Computed values

tetragonal La3Cr2N6(101) (space group I4/mmm), 11.2 Å thick film
functional: vdW-DF
remark: doubtful
magnetization M: 0.17 μB per atom

tetragonal Ba3CaMg4 (space group P4/mmm), manganese substituting for magnesium (Mn_Mg) (9-fold site), 1 in every 16 substituted
functional: BEEF-vdW
remark: doubtful: it includes the strain energy of another functional's geometry
energy of substitution: 1.20 eV

monoclinic AgSbS2(100) (space group P2/c), 9.8 Å thick film
functional: DFT-PBEsol
surface energy γ: 0.22 J m⁻²

hexagonal Ta2RhAl3 (space group P6_3/mmc), vanadium substituting for tantalum, 1 in every 12 substituted
functional: DFT-PBEsol
electronic DOS in a window of about ±0.4 eV centered on the Fermi energy: 0.615 states/eV per atom

monoclinic In2Ga2STe5(010) (space group Cm), 6.2 Å thick film
functional: hybrid DFT (HSE06)
remark: doubtful: the cell's symmetry or starting geometry may have kept it from a lower structure
separation of the film's two opposite outermost atomic planes: 7.214 Å

trigonal CsKNa2Te2(10-10) (space group P-3m1), 18.5 Å thick film
functional: DFT (r2SCAN)
surface energy γ: 0.52 J m⁻²

trigonal RuRhCoAl(11-20) (space group P3m1), 4.1 Å thick film
functional: DFT (r2SCAN)
magnetization M: 0.94 μB per atom

LiH2N, nickel substituting for lithium (Ni_Li) in a sheet, Ni doping level: 12.5%
functional: hybrid DFT (HSE06)
total magnetization of the cell: 1 Bohr magnetons
largest local spin magnetic moment μ_spin: 0.922 Bohr magnetons

tetragonal TiNi2Si2 (space group I4/mmm), neutral titanium antisite on the silicon site (Ti_Si), supercell of 25 atoms
functional: r²SCAN+rVV10
electronic DOS in a window of about ±0.4 eV centered on the Fermi energy: 0.651 states/eV per atom

CrGa2Sb2 (space group Ibam), (010) surface, 5.8 Å film
functional: DFT (LDA)
remark: doubtful
spin polarization near the Fermi level: 54.64 %

rhombohedral YScSb2 (space group R-3m), tin substituting for antimony (Sn_Sb), 1 in every 14 substituted
functional: hybrid DFT (HSE06)
remark: doubtful: it includes the strain energy of another functional's geometry
energy of substitution: 1.53 eV

monoclinic TaOBr2I (space group C2/m)
functional: rev-vdW-DF2
atomic volume: 27.6 Å^3/atom